{"formula": "rutile NbO2", "sg": "P42/mnm", "xc": "PBEsol", "a [Å]": 4.920, "lattice parameter c [Å]": 2.885, "volumetric mass density [g/cm³]": 5.940, "mean distance to the closest neighbouring atom [Å]": 2.011, "lab value": "a = 4.84, c = 2.99 Å (rutile type, powder), density = 5.9 g/cm³ (rutile type)"}
{"formula": "AuNbCGe", "sg": "R3m, No. 160", "xc": "PBE", "enthalpy of formation [eV per atom]": 0.2}